DFT results

With GGA-PBEsol, we obtain for monoclinic WAlSe₄ (#12) a polycrystalline shear modulus in the Voigt-Reuss-Hill approximation of 38.07 GPa, a Hill Young's modulus EH of 95.43 GPa, a νH of 0.253, a longitudinal acoustic velocity (polycrystalline average) of 4.047 km/s, a shear sound speed (polycrystalline) of 2.326 km/s and an elastic-constant Debye temperature TD of 280.1 K.

Calculations on tetragonal In₄GaAsSb₄ (#119) with SevenNet-l3i5 (machine-learned potential) yield a polycrystalline shear modulus in the Voigt-Reuss-Hill approximation of 14.66 GPa, a Hill Young's modulus EH of 38.82 GPa, a C11 of 59.61 GPa, a C12 of 22.47 GPa, a C13 of 29.08 GPa and a C33 of 51.35 GPa.

Calculations on tetragonal Pt₈In (#139) with SevenNet-0 (machine-learned potential) yield a polycrystalline shear modulus in the Voigt-Reuss-Hill approximation of 40.32 GPa, a Hill Young's modulus EH of 114.3 GPa, a C11 of 312.5 GPa, a C12 of 166.2 GPa, a C13 of 215.4 GPa and a C33 of 262.4 GPa.

With GGA-PBEsol, we obtain for CsRbAg6Te3S (Cm) a polycrystalline shear modulus in the Voigt-Reuss-Hill approximation of 7.31 GPa, a Hill Young's modulus EH of 18.43 GPa, a CsRbAg₆Te₄–CsRbAg₆S₄ mixing energy (C2/m endmembers as reference) of 1.048 meV atom⁻¹, a νH of 0.260, a longitudinal acoustic velocity (polycrystalline average) of 2.077 km/s and a shear sound speed (polycrystalline) of 1.183 km/s.

With GGA-PBEsol, we obtain for trigonal CsSrSbBr₆ (#149) a polycrystalline shear modulus in the Voigt-Reuss-Hill approximation of 3.28 GPa, a Hill Young's modulus EH of 8.86 GPa, a C11 of 18.96 GPa, a C12 of 12.46 GPa and a C13 of 7.54 GPa.

With rev-vdW-DF2, we obtain for rhombohedral CsRb₂K₂LiBi₂ (#166) a polycrystalline shear modulus in the Voigt-Reuss-Hill approximation of 5.20 GPa, a Hill Young's modulus EH of 13.51 GPa, a C11 of 24.64 GPa, a C12 of 7.51 GPa, a C13 of 2.89 GPa and a C33 of 24.94 GPa.

With GGA-PBEsol, we obtain for antifluorite dimagnesium carbide a polycrystalline shear modulus in the Voigt-Reuss-Hill approximation of 82.69 GPa, a Hill Young's modulus EH of 192.1 GPa, a C11 of 283.8 GPa, a C12 of -0.11 GPa, a C44 of 56.67 GPa and a νH of 0.161.

Calculations on Ni2PtAg5 (Cmmm) with SevenNet-l3i5 (machine-learned potential) yield a polycrystalline shear modulus in the Voigt-Reuss-Hill approximation of 40.79 GPa, a Hill Young's modulus EH of 111.6 GPa, a Γ-point frequency of the computational cell's topmost phonon branch of 208.2 cm^-1, a Pt₃Ag₅–Ni₃Ag₅ mixing energy (Cmmm endmembers as reference) of -10.92 meV atom⁻¹, a νH of 0.368 and a longitudinal acoustic velocity (polycrystalline average) of 4.192 km/s.

With PET-OMat-S+D3(BJ) (machine-learned potential), we obtain for trigonal Cd₃Hg₃SeTe₅ (#156) a polycrystalline shear modulus in the Voigt-Reuss-Hill approximation of 11.76 GPa, a Hill Young's modulus EH of 32.15 GPa, a C11 of 56.03 GPa, a C12 of 34.77 GPa, a C13 of 28.37 GPa and a C33 of 67.36 GPa.

With LDA, we obtain for KNa3H4 (Pm-3m) a polycrystalline shear modulus in the Voigt-Reuss-Hill approximation of 18.19 GPa, a Hill Young's modulus EH of 43.47 GPa, a KH–NaH mixing energy (Fm3̄m endmembers as reference) of 47.55 meV atom⁻¹, a νH of 0.195, a longitudinal acoustic velocity (polycrystalline average) of 5.591 km/s and a shear sound speed (polycrystalline) of 3.442 km/s.

Calculations on tetragonal W₂Mo₅ (#139) with GGA-PBEsol yield a polycrystalline shear modulus in the Voigt-Reuss-Hill approximation of 134.4 GPa, a Hill Young's modulus EH of 349.6 GPa, a C11 of 507.1 GPa, a C12 of 185.4 GPa, a C13 of 182.9 GPa and a C33 of 512.7 GPa.

Calculations on BeZn3Se4 (P-43m) with PET-MAD-S 1.6 (machine-learned potential) yield a polycrystalline shear modulus in the Voigt-Reuss-Hill approximation of 35.20 GPa, a Hill Young's modulus EH of 89.16 GPa, a C11 of 94.51 GPa, a C12 of 48.27 GPa, a C44 of 46.65 GPa and a νH of 0.267.

With MACE-MPA-0 (machine-learned potential), we obtain for tetragonal LaAg₂Zn₂ (#139) a polycrystalline shear modulus in the Voigt-Reuss-Hill approximation of 13.34 GPa, a Hill Young's modulus EH of 37.21 GPa, a C11 of 67.77 GPa, a C12 of 47.64 GPa, a C13 of 57.78 GPa and a C33 of 71.50 GPa.

Calculations on hexagonal Zr₃Ti₃GaSb₂ (#189) with SevenNet-0 (machine-learned potential) yield a polycrystalline shear modulus in the Voigt-Reuss-Hill approximation of 23.77 GPa, a Hill Young's modulus EH of 66.39 GPa, a C11 of 143.0 GPa, a C12 of 87.08 GPa, a C13 of 95.88 GPa and a C33 of 121.5 GPa.

With EAM (force field), we obtain for tetragonal TaTi₃Mo₂Pt₂ (#107) a polycrystalline shear modulus in the Voigt-Reuss-Hill approximation of 59.98 GPa, a Hill Young's modulus EH of 162.0 GPa, a Γ-point frequency of the computational cell's topmost phonon branch of 266.5 cm^-1, a Ti₂MoPt–Ta₂MoPt mixing energy (P4/mmm endmembers as reference) of 7.899 meV atom⁻¹, a νH of 0.350 and a longitudinal acoustic velocity (polycrystalline average) of 4.792 km/s.

Calculations on monoclinic LiVTiSe₄ (#8) with MACE-MPA-0 (machine-learned potential) yield a polycrystalline shear modulus in the Voigt-Reuss-Hill approximation of 21.33 GPa, a Hill Young's modulus EH of 52.95 GPa, a νH of 0.241, a longitudinal acoustic velocity (polycrystalline average) of 3.584 km/s, a shear sound speed (polycrystalline) of 2.094 km/s and an elastic-constant Debye temperature TD of 252.4 K.

Calculations on triclinic ScMg₂Cu₂ (#2) with r²SCAN (remark: doubtful: a reported test of magnetic order or of stability may not show what is said of it) yield a polycrystalline shear modulus in the Voigt-Reuss-Hill approximation of 27.31 GPa and a Hill Young's modulus EH of 72.24 GPa.

With MACE-MPA-0 (machine-learned potential), we obtain for orthorhombic aluminum monoxide (#71) a polycrystalline shear modulus in the Voigt-Reuss-Hill approximation of 56.91 GPa, a Hill Young's modulus EH of 141.5 GPa, a νH of 0.243, a longitudinal acoustic velocity (polycrystalline average) of 7.678 km/s, a shear sound speed (polycrystalline) of 4.473 km/s and an elastic-constant Debye temperature TD of 635.8 K.

Calculations on monoclinic Pb₄Sn₄Se₂Te₅S (#12) with GGA-PBEsol yield a polycrystalline shear modulus in the Voigt-Reuss-Hill approximation of 28.75 GPa, a Hill Young's modulus EH of 72.24 GPa, a Γ-point frequency of the computational cell's topmost phonon branch of 160.4 cm^-1, a νH of 0.257, a longitudinal acoustic velocity (polycrystalline average) of 3.453 km/s and a shear sound speed (polycrystalline) of 1.976 km/s.

Calculations on BaBiBO4 (C2/m) with MACE-MPA-0 (machine-learned potential) yield a polycrystalline shear modulus in the Voigt-Reuss-Hill approximation of 18.04 GPa, a Hill Young's modulus EH of 47.31 GPa, a νH of 0.311, a longitudinal acoustic velocity (polycrystalline average) of 3.267 km/s, a shear sound speed (polycrystalline) of 1.709 km/s and an elastic-constant Debye temperature TD of 225.1 K.

With PET-OMat-S (machine-learned potential), we obtain for cubic Fe₅Rh₃ (#229) a polycrystalline shear modulus in the Voigt-Reuss-Hill approximation of 67.79 GPa, a Hill Young's modulus EH of 181.6 GPa, a C11 of 231.5 GPa, a C12 of 166.5 GPa, a C44 of 110.4 GPa and a νH of 0.339.

With SevenNet-l3i5 (machine-learned potential), we obtain for cubic perovskite potassium niobate a polycrystalline shear modulus in the Voigt-Reuss-Hill approximation of 103.2 GPa, a Hill Young's modulus EH of 258.3 GPa, a C11 of 378.1 GPa, a C12 of 71.29 GPa, a C44 of 78.70 GPa and a νH of 0.252. When it is measured, the C11 is 255 GPa (cubic perovskite), the C12 is 80 GPa (cubic, high-temperature cubic phase) and the C44 is 90 GPa (cubic, high-temperature cubic phase).

With GGA-PBEsol, we obtain for HgZn3Se4 (Cm) a polycrystalline shear modulus in the Voigt-Reuss-Hill approximation of 23.81 GPa, a Hill Young's modulus EH of 63.18 GPa and a νH of 0.327.

With PET-OMat-S (machine-learned potential), we obtain for tetragonal Ni₃InAl₂ (#123) a polycrystalline shear modulus in the Voigt-Reuss-Hill approximation of 62.59 GPa, a Hill Young's modulus EH of 163.1 GPa, a C11 of 186.2 GPa, a C12 of 125.2 GPa, a C13 of 102.0 GPa and a C33 of 213.2 GPa.

Calculations on RbAlSbH (R3m) with MACE-MPA-0 (machine-learned potential) yield a polycrystalline shear modulus in the Voigt-Reuss-Hill approximation of 15.17 GPa, a Hill Young's modulus EH of 38.40 GPa, a C11 of 54.17 GPa, a C12 of 24.16 GPa, a C13 of 11.57 GPa and a C33 of 46.26 GPa.

Calculations on rhombohedral HfSeH₂ (#166) with MACE-MPA-0+D3(BJ) (machine-learned potential) yield a polycrystalline shear modulus in the Voigt-Reuss-Hill approximation of 37.47 GPa, a Hill Young's modulus EH of 92.05 GPa, a C11 of 216.7 GPa, a C12 of 74.60 GPa, a C13 of 11.45 GPa and a C33 of 44.80 GPa.

With PET-OMAD-S (machine-learned potential), we obtain for monoclinic Pd₆InSn₇ (#8) a polycrystalline shear modulus in the Voigt-Reuss-Hill approximation of 27.84 GPa, a Hill Young's modulus EH of 76.40 GPa, a Γ-point frequency of the computational cell's topmost phonon branch of 212.3 cm^-1, a Pd₃In₄–Pd₃Sn₄ mixing energy (C2/m endmembers as reference) of -9.152 meV atom⁻¹, a νH of 0.372 and a longitudinal acoustic velocity (polycrystalline average) of 3.876 km/s.

Calculations on La2FeCoO6 (R-3) with PET-OMat-S (machine-learned potential) yield a polycrystalline shear modulus in the Voigt-Reuss-Hill approximation of 81.88 GPa, a Hill Young's modulus EH of 209.2 GPa, a Γ-point frequency of the computational cell's topmost phonon branch of 630.2 cm^-1, a νH of 0.278, a longitudinal acoustic velocity (polycrystalline average) of 6.216 km/s and a shear sound speed (polycrystalline) of 3.449 km/s.

Calculations on monoclinic InGa₅PAs₅ (#8) with GFN1-xTB (tight binding) yield a polycrystalline shear modulus in the Voigt-Reuss-Hill approximation of 28.37 GPa, a Hill Young's modulus EH of 73.73 GPa, a Γ-point frequency of the computational cell's topmost phonon branch of 324.7 cm^-1, a νH of 0.299, a Vickers hardness (empirical model) of 4.284 GPa and a longitudinal acoustic velocity (polycrystalline average) of 4.439 km/s.

With r²SCAN, we obtain for monoclinic Ba₂InSnAs (#11) a polycrystalline shear modulus in the Voigt-Reuss-Hill approximation of 15.28 GPa, a Hill Young's modulus EH of 38.38 GPa, a νH of 0.256, a longitudinal acoustic velocity (polycrystalline average) of 3.033 km/s, a shear sound speed (polycrystalline) of 1.738 km/s and an elastic-constant Debye temperature TD of 170.6 K.

With PET-OMat-S (machine-learned potential), we obtain for orthorhombic NbRhAl₂ (#65) a polycrystalline shear modulus in the Voigt-Reuss-Hill approximation of 80.31 GPa, a Hill Young's modulus EH of 206.5 GPa, a C11 of 286.3 GPa, a C12 of 78.11 GPa, a C13 of 126.8 GPa and a C33 of 213.5 GPa.

Calculations on Pt5Ni4Cu (P4/mmm) with EAM (force field) yield a polycrystalline shear modulus in the Voigt-Reuss-Hill approximation of 56.50 GPa, a Hill Young's modulus EH of 155.6 GPa, a C11 of 297.5 GPa, a C12 of 151.1 GPa, a C13 of 191.9 GPa and a C33 of 235.7 GPa.